Simulation summary

decomposition of adsorbed CH$_{2}$C to adsorbed CH$_{2}$ and adsorbed atomic carbon on Al/Sc-terminated Al$_{3}$Sc(111) / harmonic transition-state theory on optB88-vdW//rev-vdW-DF2 (remark: the same calculation in rev-vdW-DF2 missed its lab check on barriers; an adsorbed atom has sunk below the surface) / log10 of the site-normalized backward rate constant in s⁻¹ at unit coverages, 300 °C -6.1
silicon (100) surface, 2×1 dimer reconstruction, with one hydrogen atom on each dimer atom, bis(ethylcyclopentadienyl)ruthenium adsorbed on a full inhibitor layer of butylphosphonic acid (bound by BuPO3H2 + H* → PC4H10O3* + H2; 5.1 per nm²), less one molecule per cell,, 1.18 nm² cell / transition-state theory on HSE06-D3(BJ)//r²SCAN+rVV10 (remark: not checked against measurements; with estimated vibrations) / Arrhenius activation energy E$_{a}$,des for desorption of the intact molecule, T = 250 °C 0.64 eV / log10(k$_{des}$/s⁻¹) for molecular desorption at 150 °C 10.7 / log10(k$_{des}$/s⁻¹) for molecular desorption at 250 °C 12.1 / log10(k$_{des}$/s⁻¹) for molecular desorption at 350 °C 13.1
the reaction SiH2OCH(CH2N(CH3)2)(CH3)* → dmap* + SiH2* on Si-terminated NiSi2(111), dmap: 1-dimethylamino-2-propoxide / rev-vdW-DF2 (remark: this method missed its lab check) / activation barrier relative to the adsorbed reactant 0.81 eV
CoCp(CO)2 adsorbed on bare Ni(111), coverage 1.20 per nm², intact / r²SCAN+rVV10 / shortest Co(adsorbate)-Ni(surface) bond length 2.44 Å / shortest C(adsorbate)-Ni(surface) bond length 1.92 Å / shortest O(adsorbate)-Ni(surface) bond length 2.06 Å / largest Δr(Co–C) upon adsorption 0.148 Å / largest Δr(C–O) upon adsorption 0.082 Å / largest change in carbon-carbon bond length on adsorption -0.017 Å